We ran r²SCAN on HSE06 geometries on a B<sub>Al</sub>-B<sub>Al</sub> pair in w-aluminum nitride (charge +1, spin 1/2, about C1 symmetry, nucleus: N with 1 B at 1.60 Å and 2 Al at 1.94 to 1.96 Å, with the most spin) and found that its C<sub>Q</sub>(¹⁴N) is 4.78 MHz and its integrated spin magnetization in the atom's Voronoi volume is 0.789 electrons.
We ran r²SCAN on HSE06 geometries on a Mn<sub>Ga</sub>-V<sub>Ga</sub> pair in wurtzite gallium nitride (charge -2, spin 3/2, about Cs symmetry, nucleus: N with 1 Mn at 1.72 Å and 2 Ga at 1.94 Å, 1.72 Å from the atom with the most spin) (remark: may be spin-contaminated) and found that its C<sub>Q</sub>(¹⁴N) is -0.79 MHz and its integrated spin magnetization in the atom's Voronoi volume is -0.216 electrons.
We ran r²SCAN on HSE06 geometries on a vanadium dopant on a silicon site in beta-silicon nitride in P6<sub>3</sub>/m, #176 (charge 0, spin 1/2, about Cs symmetry, nucleus: N with 2 Si at 1.71 to 1.72 Å and 1 V at 1.84 Å, 1.84 Å from the atom with the most spin, mean of 3 alike) and found that its C<sub>Q</sub>(¹⁴N) is 0.80 MHz and its integrated spin magnetization in the atom's Voronoi volume is -0.012 electrons.